Calculated properties

DFT-r2SCAN predicts that SiC (space group Cm) has a minimum distance from Si to any other atom of 1.864 angstrom.
PBE+D3(BJ) gives SiSe2 (space group P21/c) a minimum distance from Si to any other atom of 2.289 angstrom.